Computed values

| crystal | system | functional | remark | result |
|---|---|---|---|---|
| tetragonal (P42/nmc) ZrO2 with La on 12.5% of the cation sites and compensating vacancies on 3.12% of the O sites | clamped to the polar phase's (001) plane at +2% biaxial strain, in its own lowest orientation, one quasi-random Zr28La4O62 cell | r²SCAN+rVV10 | the tetragonal cell is distorted, and is tetragonal only on average | mean net Bader charge of La 2.16 e; mean net Bader charge of Zr 2.68 e; mean net Bader charge of O -1.35 e |
| antipolar orthorhombic ZrO₂ (space group Pbca) in which lanthanum and gadolinium substitute for 6.25% and 6.25% of the cations, respectively, and 3.12% of the oxygen sites are left empty to compensate | zero external stress, random alloy modelled by one Zr₂₈La₂Gd₂O₆₂ SQS | r²SCAN+rVV10 | - | mean net Bader charge of La 2.15 e; mean net Bader charge of Zr 2.68 e; mean net Bader charge of Gd 2.21 e; mean net Bader charge of O -1.35 e |
| polar orthorhombic (Pca21) Hf₀.₅Zr₀.₅O₂ with La on 6.25% of the cation sites and compensating vacancies on 1.56% of the O sites | 0% biaxial strain relative to the polar phase's (111) plane, lowest-energy orientation for this phase, one Hf₁₅Zr₁₅La₂O₆₃ SQS cell | r²SCAN+rVV10 | - | mean net Bader charge of La 2.14 e; mean net Bader charge of Hf 2.73 e; mean net Bader charge of Zr 2.68 e; mean net Bader charge of O -1.36 e |
| vacancy-compensated La-doped ZrO₂ (monoclinic, P21/c) with 6.25% La on cation sites and 1.56% vacancies on O sites | -3% biaxial strain relative to the polar phase's (001) plane, lowest-energy orientation for this phase, one Zr₃₀La₂O₆₃ SQS cell | r²SCAN+rVV10 | - | mean net Bader charge of La 2.12 e; mean net Bader charge of Zr 2.67 e; mean net Bader charge of O -1.34 e |
| polar orthorhombic (Pca21) HfO₂ with La on 6.25% of the cation sites and compensating vacancies on 1.56% of the O sites | (001) film, equibiaxial strain +3%, one SQS realization, cell contents Hf₃₀La₂O₆₃ | r²SCAN+rVV10 | - | mean net Bader charge of La 2.15 e; mean net Bader charge of Hf 2.73 e; mean net Bader charge of O -1.37 e |